{"compound": "free-standing HfO2 slab (parent phase: polar orthorhombic Pca21, orientation: (011), cation layers: 8)", "system": "polar along c, each face carrying 3 NH in place of 3 O per 37 Å²", "method": "HSE06 on r²SCAN+rVV10 geometries", "remark": "not checked against measurements; sensitive to the arrangement of H; the k-mesh can miss a band edge", "bulk-referenced electron affinity (positive polarization face) [eV]": -0.65, "electron affinity (EA) based on the bulk conduction band edge, on the face with negative polarisation charge [eV]": 0.73}